KCs2AsF6 in Fm-3m
functional: DFT (PBEsol)
Poisson's ratio (Hill average): 0.301
longitudinal speed of sound in a polycrystal: 3.689 km/s
transverse speed of sound in a polycrystal: 1.969 km/s
elastic Debye temperature: 243.4 K